tetragonal Pd4Zn5Zr (space group P4/mmm), (110) surface, d_slab = 6.5 Å by r2SCAN -> mean nearest-neighbour distance 2.602 angstrom, distance between the top and bottom atomic planes of the slab 4.484 angstrom, shortest interatomic distance d_min 2.525 angstrom
monoclinic In2Mg5Sn2 (space group C2/m), (001) surface, d_slab = 6.2 Å by r2SCAN -> mean nearest-neighbour distance 3.075 angstrom, distance between the top and bottom atomic planes of the slab 5.251 angstrom, shortest interatomic distance d_min 3.037 angstrom
rhombohedral AgSbSn2 (space group R-3m), (11-20) surface, d_slab = 4.2 Å by r2SCAN -> mean nearest-neighbour distance 2.830 angstrom, distance between the top and bottom atomic planes of the slab 3.152 angstrom, shortest interatomic distance d_min 2.806 angstrom
tetragonal AlFe5V4 (space group P4/mmm), (110) surface, d_slab = 4.0 Å by r2SCAN (remark: doubtful) -> mean nearest-neighbour distance 2.415 angstrom, distance between the top and bottom atomic planes of the slab 3.017 angstrom, shortest interatomic distance d_min 2.377 angstrom